Computed values

compound & space group & system & theory & remark & result \\
\hline
pair of neutral Ni and In atoms in vacuum & - & state: lowest found, energy reference: free atoms & scalar-relativistic Hartree-Fock & not checked against measurements & interaction energy (1.3 Å apart) 43.75 eV; interaction energy (1.4 Å apart) 29.10 eV; interaction energy (1.5 Å apart) 19.69 eV; interaction energy (1.6 Å apart) 13.36 eV; interaction energy (1.8 Å apart) 6.435 eV; interaction energy (2 Å apart) 3.300 eV \\
Si(100)-(2×1) with two Cl atoms per dimer, one at each end & - & surface Cl atom (bonded to Hf of the adsorbate; 2.4 Å above the adsorbate-free surface's top heavy atom) beside reacted Hf(OMe)4 (turned into C4H12Cl2HfO4 (with Cl2 from the slab, on Si)), surface coverage 0.85 nm⁻² & r2SCAN+rVV10 & other products may be lower & bond length Cl-Hf (to the adsorbate) 2.38 Å \\
a-InGaZnO$_{4}$ (cooling rate 3 K/ps) & - & O atom (bonded to 2 In and 2 Zn at 1.85 to 2.41 Å), quenched, defect-free, sample ID 5 & HSE06 on r2SCAN geometries & such values missed their lab check; a learned potential made the glass & quadrupole coupling C_Q of ¹⁷O 2.58 MHz \\
the gas-phase reaction Ir(iPr-fmd)3 → Ir(iPr-fmd)2 + iPr-fmd & - & iPr-fmd: N,N'-diisopropylformamidinato & ωB97M-V//PBE0-D3(BJ) & not checked against measurements & bond dissociation enthalpy at 298 K 293.0 kJ/mol; Gibbs energy of reaction at 298 K and 1 bar 217 kJ/mol; Gibbs energy of reaction at 500 K and 1 bar 164 kJ/mol; Gibbs energy of reaction at 700 K and 1 bar 112 kJ/mol \\
thermal atomic layer deposition of Mo on Mo(321) using Mo((CH$_{3}$)$_{3}$CN)2(N(CH$_{3}$)$_{2}$)2 followed by HCOOH & - & doses: 10 Pa for 2 s then 100 Pa for 10 s, with 5 s purges & a mean-field microkinetic model on RPBE//rev-vdW-DF2 (worse than guessing on published processes) & this model missed its lab check; every site acts as a step edge in the model; the model has no sink for the precursor's carbon, so any that stays limits growth; saturation is unsure, as dense layers rebuild the surface; no growth of Mo, with solid Mo4O11 favoured; that may be false, as this functional puts deposition too far uphill & net Mo growth per cycle (300 °C) 0.00 atoms/nm²; net Mo growth per cycle (400 °C) 0.00 atoms/nm² \\
bare Co(0001) & - & ordered monolayer of the carboxylic acid C7H6O2 (R-COOH → RCOO* + ½ H2, R = phenyl), 4.76 molecules per nm², 2 per cell & r2SCAN+rVV10 on rev-vdW-DF2 geometries & this kind of calculation missed its lab check; such changes were mostly too negative & change in work function on coating -1.85 eV \\
uncovered (110) face of tungsten & - & surface W atom (bonded to H and 10 W, and to C of the adsorbate; level with the adsorbate-free surface's top heavy atom) beside reacted thiophene (split into C4H4 (on W) and S (on W)), surface coverage 0.88 nm⁻² & RPBE ΔSCF on r2SCAN+rVV10 geometries & its lab check passed, but had no case like this; other products may be lower & core-level W 4f7/2 binding energy (from the Fermi level, calibrated to one measured line) 31.26 eV; core-level W 4f7/2 binding-energy shift (relative to the substrate's own line) -0.13 eV \\
beta-silicon nitride & - & As at the Si position, charge state -1, As relaxed off-center, resembling an interstitial–vacancy pair & GGA-PBEsol & its small supercell probably lowers the symmetry & on-site force constant of As (softest direction) 16.0 eV/Å²; on-site force constant of As (intermediate direction) 19.2 eV/Å²; on-site force constant of As (stiffest direction) 27.4 eV/Å² \\
the reaction RuO2* → RuO* + O* on Ru(0001) precovered with 15.7 Si per nm² & - & 1.02 nm² cell & optB88-vdW//rev-vdW-DF2 & the same calculation in rev-vdW-DF2 missed its lab check on clean surfaces' barriers; the layer is metastable; the clean surface was searched harder than the layer; no saddle was found on the path & energy of the proposed path's top less that on the clean surface, both relative to the gas -1.48 eV \\
a-In$_{2}$O$_{3}$ & - & O atom (of a hydroxyl; neighbours In at 2.18 Å (which has 5 O), In at 2.20 Å (6 O), In at 2.25 Å (5 O); H at 0.972 Å; 0.97 Å from the defect) at interstitial H (charge +1; as a hydroxyl; nearest metals In at 2.6 Å, In at 2.6 Å, In at 2.7 Å, In at 3.1 Å and In at 3.3 Å), spectral broadening 1 eV, measured ZnO peak used as the energy calibration standard & LAK with a full core hole on r2SCAN geometries & such values missed their lab check; a learned potential made the glass & onset of the O K-edge absorption (where the cross-section reaches 0.25 Mb) 533.69 eV; centroid of the O K-edge absorption (over 528 to 548 eV) 539.18 eV; peak energy of the O K-edge absorption (1st of 4 peaks) 535.3 eV; peak energy of the O K-edge absorption (2nd of 4 peaks) 537.8 eV; peak energy of the O K-edge absorption (3rd of 4 peaks) 539.3 eV; peak energy of the O K-edge absorption (4th of 4 peaks) 546.8 eV \\
amorphous SiO$_{2}$ surface bearing 4.1 OH groups per nm² & - & reaction [CH3O3S]* + HfCl4 → Cl* + [CH3O3S]HfCl3 at a full inhibitor layer of methanesulfonic acid (bound by MeSO3H + OH* → CH3SO3* + H2O; 3.4 per nm²), 10 Pa gas pressure, 1.45 nm² cell & transition-state theory on ωB97M-V//r2SCAN+rVV10 & not checked against measurements; one patch of a glass that a learned potential made; the slab has a lower form; with estimated vibrations & log10 of the net rate per site in s⁻¹, ignoring competing reactions (150 °C) -3.0; log10 of the net rate per site in s⁻¹, ignoring competing reactions (250 °C) -0.4; log10 of the net rate per site in s⁻¹, ignoring competing reactions (350 °C) -0.5 \\
the gas-phase reaction VO(NEtMe)3 → VO(NEtMe)2 + NEtMe & - & - & CCSD(T)//PBE0-D3(BJ) & not checked against measurements & bond dissociation enthalpy at 298 K 304.8 kJ/mol \\
hydroxylated m-ZrO$_{2}$($\bar{1}$11) with 4.5 bridging OH/nm² & - & bis(ethylcyclopentadienyl)ruthenium adsorbed on a full inhibitor layer of bis(dimethylamino)dimethylsilane (bound by SiMe2(NMe2)2 + H* → SiC4H12N* + C2H7N; 2.3 per nm²), less one molecule per cell,, 10 Pa gas pressure, 1.33 nm² cell & transition-state theory on optB88-vdW//r2SCAN+rVV10 & not checked against measurements; with estimated vibrations & log10 of the equilibrium fractional coverage by the intact molecule, ignoring reactions (250 °C) -1.8 \\
amorphous Al2O3 with 7.2 OH per nm² & - & full inhibitor layer of 1,3-diisopropylimidazol-2-ylidene (bound by IiPr → IiPr*), 1.11 nm² cell, 0.9 molecules per nm² & transition-state theory on rev-vdW-DF2//r2SCAN+rVV10 & r2SCAN+rVV10 missed its lab check on layers' densities and losses; one more molecule would fit; one patch of a glass that a learned potential made; the slab has a lower form & log10 of the rate constant of molecular desorption in s⁻¹ (150 °C) -2.0; log10 of the rate constant of molecular desorption in s⁻¹ (250 °C) 2.1; log10 of the rate constant of molecular desorption in s⁻¹ (350 °C) 4.8; log10 of the rate constant of molecular desorption in s⁻¹ (450 °C) 6.7 \\
gaseous HfCp & - & name: (cyclopentadienyl)hafnium & ωB97M-V//ωB97X-D3(BJ) & more diffuse functions might bind the anion more & change in the anion's energy on relaxing from the neutral's geometry -0.04 eV \\
SiH$_{4}$/m-HfO$_{2}$($\bar{1}$11) (clean surface) & - & molecular adsorbate, areal density 0.76 nm⁻² & ωB97M-V//r2SCAN+rVV10 & not checked against measurements; at best metastable, as a reacted form is lower in r2SCAN+rVV10 & adsorption energy (negative if bound) -0.79 eV \\
fluorite calcium fluoride & - & missing F atom, charge +1, atom: Ca with 7 F at 2.25 to 2.31 Å, 2.5 Å from the defect & PBEsol ΔSCF on r2SCAN geometries & such values missed their lab check, which had only other elements & core-level Ca 2p binding-energy shift (relative to the perfect crystal) 0.42 eV \\
polar Pca2₁ phase of Hf$_{0.5}$Zr$_{0.5}$O$_{2}$ with 3.12 cat.% Mg and compensating vacancies on 1.56% of O sites & - & uniform switching with polar-spacer interchange, (001) film, ε$_{biax}$ = -3%, one quasirandom Zr$_{16}$Hf$_{15}$MgO$_{63}$ cell & HSE06 on r2SCAN+rVV10 geometries & - & computed band gap (at the transition state) 5.43 eV \\
the gas-phase reaction Ti(SiMe3)(NMe2)3 → Ti(NMe2)3 + SiMe3 & - & - & a collision-limit estimate on ωB97M(2)//PBE0-D3(BJ) & not checked against measurements & log10 of an upper bound on the high-pressure rate constant in s⁻¹ (200 °C) -6.9; log10 of an upper bound on the high-pressure rate constant in s⁻¹ (300 °C) -2.2; log10 of an upper bound on the high-pressure rate constant in s⁻¹ (400 °C) 1.0 \\
Ca2MgPd2 & Immm & - & r2SCAN meta-GGA & not checked against measurements & product ρλ of resistivity and mean free path (constant mean free path, along a) 12.7 ×10⁻¹⁶ Ω m²; product ρλ of resistivity and mean free path (constant mean free path, along b) 13.8 ×10⁻¹⁶ Ω m²; product ρλ of resistivity and mean free path (constant mean free path, along c) 17.4 ×10⁻¹⁶ Ω m²; product ρλ of resistivity and mean free path (constant mean free path, averaged over directions) 14.4 ×10⁻¹⁶ Ω m² \\
(01$\bar{1}$2) facet of InF$_{3}$ & - & ligand transfer F* + Hacac → acac* + HF, which hands acac to a top In atom (originally bonded to 6 F), simulation cell with a 1.17 nm² cross-section parallel to the surface & RPBE//r2SCAN+rVV10 & not checked against measurements & adsorption energy before reaction (negative if bound) 0.34 eV; reaction energy (from the separated reactants to the adsorbed products, before desorption) 0.50 eV; reaction energy (from the separated reactants to the separated products, in the surface's lowest form found) 0.37 eV \\
bare RuAl(110) & - & surface Al atom (bonded to 6 Ru and 3 Al, and to 2 Si of the adsorbate; level with the adsorbate-free surface's top heavy atom) beside reacted trisilylamine (split into H4NSi3 (on Al and Ru) and 5 × H (on Ru)), coverage 1.00 per nm² & RPBE ΔSCF on r2SCAN+rVV10 geometries & its lab check passed, but had no case like this; other products may be lower & core-level Al 2p3/2 binding-energy shift (relative to the substrate's own line) 0.55 eV \\
amorphous indium gallium zinc oxide (In:Ga:Zn = 5:1:6 in atomic ratio) with interstitial fluorine & - & site where it relaxes to a fluoride ion in the -1 charge state, d(F–Zn) = 2.20 Å, d(F–In) = 2.21, 2.26 Å, E$_{F}$ = E$_{C}$, μ_F = ½E(F$_{2}$) & HSE06 (relaxed in HSE06) & a learned potential made the glass; not checked against measurements; one site in one model; includes a lasting rearrangement of the glass & formation energy (charge -1) -2.86 eV \\
short-circuited WN(0001)/AlN(0001)/WN(0001) capacitor with a wurtzite film and N-terminated electrodes & - & 8 cation layers, NiAs-type WN pseudomorphic to the film, single ferroelectric domain, abrupt junctions & PBEsol on r2SCAN+rVV10 geometries & not checked against measurements; an electrode reconstructed; sensitive to spin & out-of-plane electric field in the film (negative if it opposes the polarization) 0.5 MV/cm \\